Simulation summary

[r2SCAN] Ti4MnRu3 [P4/mmm]: C_abs/V of a small sphere in water (400–700 nm) = 7.8 μm²/μm³, C_abs/V of a small sphere in water (700–1350 nm) = 3.8 μm²/μm³